alpha-quartz silica (space group P3₂21, No. 154), S(O)-Zr(Si) associate, charge -1, spin 1/2, about C1 symmetry, nucleus: O with 1 Si at 1.58 Å and 1 Zr at 1.99 Å, 1.99 Å from the atom with the most spin by r2SCAN on HSE06 geometries (remark: in a test radical the isotropic part was over 25% off the all-electron value) => isotropic ¹⁷O hyperfine constant A_iso -0.51 MHz, ¹⁷O dipolar hyperfine coupling T (A∥ = a_iso + 2T) -3.59 MHz
freestanding ZrO₂ membrane with (1̄11) faces and 6 cation layers, derived from the monoclinic P21/c polymorph, no surface passivation, Be incorporated on Zr sites of the uppermost cation layer, 1 per 44 Å² cell along with 1 oxygen vacancy by one-shot HSE06 on r2SCAN+rVV10 orbitals and geometries (remark: the same calculation in r2SCAN+rVV10 missed its lab check) => Be segregation energy from the middle of the slab, negative values favourable -1.952 eV per Be
a-In–Ga–Zn–O with cation ratio In:Ga:Zn = 2:1:2, O atom (bonded to 1 In and 2 Ga at 1.89 to 2.17 Å), non-defective cell, melt-quench realization 6 by r2SCAN with semicore states (remark: such values missed their lab check; a learned potential made the glass) => ¹⁷O quadrupolar coupling constant C_Q 3.73 MHz
monoclinic hafnium oxide, N(O)-Ti(Hf) associate, charge 0, spin 1/2, on the O site with 3 Hf at a mean 2.08 Å, about C1 symmetry, nucleus: Hf with 6 O at 2.02 to 2.27 Å and 1 N at 2.22 Å, 2.22 Å from the atom with the most spin by HSE06 hybrid DFT (remark: this charge is never the stable one) => atomic spin population (Voronoi partitioning) -0.005 electrons, atomic d spin population ρ_d (PAW sphere) -0.008 electrons